Computed values

hexagonal hafnium aluminum boride Hf₃AlB₈ (P6/mmm, no. 191) was studied in LDA, where its volume equals 9.2 Å³/atom.
HfBr (R-3m) was studied in r2SCAN+rVV10, where its shear modulus equals 18 GPa and its Young's modulus equals 48 GPa.
Within r2SCAN, trigonal BaGa₂GeS₆ (P3, no. 143) is found to have a volume of 23.7 Å³/atom.
hexagonal V₆₄AuSi₃₁C₃₂ (P-6m2, no. 187) (no spin) was studied in r2SCAN, where its energy of formation equals -0.58 eV/atom.